Simulation summary

Within PBEsol ΔSCF on r2SCAN geometries, Nᵢ in monoclinic O₂Zr (P2₁/c) (charge +1, atom: Zr with 7 O at 2.07 to 2.33 Å and 1 N at 2.47 Å, 2.5 Å from the defect) (remark: such values missed their lab check, which had only other elements) is found to have a core-level Zr 3d binding-energy shift (relative to the perfect crystal) of 0.08 eV.

Within ωB97M-V/SMD//B3LYP-D4, the third intermediate in the aqueous cleavage of the Si-N bond of Si(NH2)3-N(SiH3)2 (a cluster model of silicon nitride) by HF with H3PO4 (3 further explicit waters, etchant at 1 mol/L, its parts already together, associative path; at this point: adduct) is found to have a Si-N Wiberg bond order (bond to the leaving group) of 0.63, an intrinsic atomic orbital charge on the central Si of 1.76 e and an intrinsic atomic orbital charge on the leaving N of -1.32 e.